Computed values

* Hg6Si2O7, sheet, -2.4% uniaxial strain along a shortest lattice vector: PBE unit-cell edge length a 5.605 angstrom, b-axis lattice constant 9.864 angstrom, mean nearest-neighbour (NN) spacing 1.829 angstrom, distance between the outermost atomic planes 4.417 angstrom, shortest Hg–neighbor distance in the first coordination shell 2.099 angstrom, maximum first-shell bond length around mercury 2.106 angstrom
* SnHf2MoS8 (P3m1): LDA E_f -1.22 eV/atom